Computed values

With rev-vdW-DF2, we obtain for CdO (space group Fm-3m) (-2% biaxial strain in the (001) plane) a calculated electronic band gap of 0.00 eV. As measured, unstrained CdO (Fm-3m) has an optical gap of 2.1 eV (mostly optical gaps, may exceed electronic gap).